Computed values

gaseous BMe2(dmae)⁺, doublet, in loosely held pieces, cation of: (2-dimethylaminoethoxy)dimethylborane by ωB97X-D3(BJ) => zero-point energy 6.055 eV